First-principles data

| crystal | space group | functional | result |
|---|---|---|---|
| Cs8HfMo6O24 | C2/m | r²SCAN+SOC | VB spin splitting 0.00 meV; spin-splitting parameter α of the valence band 0.00 eV Å; conduction-band spin splitting Δ$_c$ 0.00 meV; SOC-induced spin-splitting parameter α (conduction band) 0.00 eV Å |
| C$_{18}$H$_{14}$O | P-1, no. 2 | r²SCAN+SOC | VB spin splitting 0.00 meV; spin-splitting parameter α of the valence band 0.00 eV Å; conduction-band spin splitting Δ$_c$ 0.00 meV; SOC-induced spin-splitting parameter α (conduction band) 0.00 eV Å |
| Sr2TeS | P4/mmm | r²SCAN+SOC | VB spin splitting 0.00 meV; spin-splitting parameter α of the valence band 0.00 eV Å; conduction-band spin splitting Δ$_c$ 0.00 meV; SOC-induced spin-splitting parameter α (conduction band) 0.00 eV Å |
| CaSc$_2$O$_4$ (calcium scandate) | Pnma, no. 62 | r²SCAN+SOC | VB spin splitting 0.00 meV; spin-splitting parameter α of the valence band 0.00 eV Å; conduction-band spin splitting Δ$_c$ 0.00 meV; SOC-induced spin-splitting parameter α (conduction band) 0.00 eV Å |
| Y$_2$CaO$_4$ | Pnma, no. 62 | r²SCAN+SOC | VB spin splitting 0.00 meV; spin-splitting parameter α of the valence band 0.00 eV Å; conduction-band spin splitting Δ$_c$ 0.00 meV; SOC-induced spin-splitting parameter α (conduction band) 0.00 eV Å |
| AgSrSBr | R-3m, no. 166 | r²SCAN+SOC | VB spin splitting 0.00 meV; spin-splitting parameter α of the valence band 0.00 eV Å; conduction-band spin splitting Δ$_c$ 0.00 meV; SOC-induced spin-splitting parameter α (conduction band) 0.00 eV Å |
| ordered Cd$_{0.75}$Zn$_{0.25}$Br$_2$ | R-3m, no. 166 | r²SCAN+SOC | VB spin splitting 0.00 meV; spin-splitting parameter α of the valence band 0.00 eV Å; conduction-band spin splitting Δ$_c$ 0.00 meV; SOC-induced spin-splitting parameter α (conduction band) 0.00 eV Å |
| PdBaO$_3$ | C2/m, no. 12 | r²SCAN+SOC | VB spin splitting 0.00 meV; spin-splitting parameter α of the valence band 0.00 eV Å; conduction-band spin splitting Δ$_c$ 0.00 meV; SOC-induced spin-splitting parameter α (conduction band) 0.00 eV Å |
| PbTiF6 | R-3m | r²SCAN+SOC | VB spin splitting 0.00 meV; spin-splitting parameter α of the valence band 0.00 eV Å; conduction-band spin-orbit splitting Δ$_{SO}$ 0.15 eV; conduction-band spin splitting Δ$_c$ 0.00 meV; SOC-induced spin-splitting parameter α (conduction band) 0.00 eV Å |
| KLuSe$_2$O$_8$ | R-3, no. 148 | r²SCAN+SOC | VB spin splitting 0.00 meV; spin-splitting parameter α of the valence band 0.00 eV Å; conduction-band spin splitting Δ$_c$ 0.00 meV; SOC-induced spin-splitting parameter α (conduction band) 0.00 eV Å |
| TlNa$_2$AsCl$_6$ | R3, no. 146 | r²SCAN+SOC | VB spin splitting 0.00 meV; spin-splitting parameter α of the valence band 0.06 eV Å; conduction-band spin splitting Δ$_c$ 110 meV; SOC-induced spin-splitting parameter α (conduction band) 0.54 eV Å |
| Na2PdH4 | I4/mmm | r²SCAN+SOC | VB spin splitting 0.00 meV; spin-splitting parameter α of the valence band 0.00 eV Å; conduction-band spin splitting Δ$_c$ 0.00 meV; SOC-induced spin-splitting parameter α (conduction band) 0.00 eV Å |